First-principles data

Pb₂BiNbO₆ (R3) by mBJ -> effective mass of electrons 1.55 mₑ
Ba₂Mg₄PbSn₃ (P-4m2) by PET-OMat-S (machine-learned potential) -> C44 14.90 GPa, Hill-averaged Poisson ratio 0.279, longitudinal acoustic velocity (polycrystalline average) 3.403 km/s, vt (polycrystal) 1.885 km/s, Debye temperature from elastic constants 200.8 K